PET-MAD-S 1.6 (machine-learned potential) run on PtIn5 (I4/mcm), (100) surface, 7.0 Å film finished: surface formation energy = 0.57 J m-2
PBEsol run on Sc2ZrIn, (100)-oriented film, ~13 Å thick ({110} of the parent tetragonal lattice) finished: electron work function = 3.53 eV
PBEsol run on Hf2Zr2Co2In5 (P2/m), neutral Zr-on-Co antisite, 33-atom cell, from the pure elements finished: defect formation enthalpy ΔHf = 3.29 eV
SG4 run on TiNb2Mo(110) surface (Fm-3m), 11.3 Å thick film (remark: doubtful) finished: near-Fermi-level density of states (DOS, window half-width ≈ 0.2 eV) = 1.506 states/eV per atom
LDA run on TiTa(001) surface (P4/nmm), 6.4 Å thick film (remark: doubtful: it includes the strain energy of another functional's geometry) finished: surface formation energy = 1.76 J m-2
vdW-DF run on TaWN(11-20) surface (P3m1), 6.1 Å thick film finished: electron work function = 3.36 eV
r2SCAN run on Ti3V2C5 (C2/m) finished: average volume per atom = 9.6 Å³ per atom
PBEsol run on Ba4PoI4 (C2/m), Te-for-I substitution (5-fold site), sublattice concentration 1/12 finished: substitution energy = -0.26 eV
r2SCAN-L run on Sc7Ga3N2 (Cmmm) finished: near-Fermi-level density of states (DOS, window half-width ≈ 0.4 eV) = 0.474 states/eV per atom
rev-vdW-DF2 run on Sn5Pb3Se8 (Cm) finished: density ρ = 6.889 g/cm3, average distance from each atom to its closest neighbor = 2.797 Å, a = 8.826 Å, b-axis lattice constant = 8.548 Å, lattice parameter c = 12.59 Å, conventional-cell β = 110.3 °
HSE06 run on ScNi2P2(100) surface (I4/mmm), 7.4 Å thick film (remark: doubtful: it includes the strain energy of another functional's geometry) finished: surface formation energy = 1.69 J m-2
DD-r2SCANH run on h-BN (P6_3/mmc), Fe-for-B substitution, sublattice concentration 1/24 finished: computed widest gap in the density of states around EF = 4.717 eV, computed energy gap between occupied and unoccupied states = 4.717 eV, net spin magnetic moment per cell = 5 μB, highest spin magnetic moment among all atomic sites = 3.774 μB [observed: undoped BN (hexagonal, P63/mmc): band gap = 6.4 eV (approximate)]
r2SCAN+D3(BJ) run on InAlP2 (I-42d), (110) surface, 8.0 Å film finished: electron affinity χ = 3.97 eV
r2SCAN+rVV10 run on Nb5S2 (I4/mmm), (110) surface, 11.8 Å film finished: electron work function = 4.17 eV
r2SCAN+rVV10 run on La2FeAlO6(100) surface (I4/m), 8.1 Å thick film (remark: not the ground state) finished: ionization energy = 5.30 eV
MACE-MPA-0 (machine-learned potential) run on La2Ni4P3(100) surface (I-4m2), 3.9 Å thick film finished: surface formation energy = 1.30 J m-2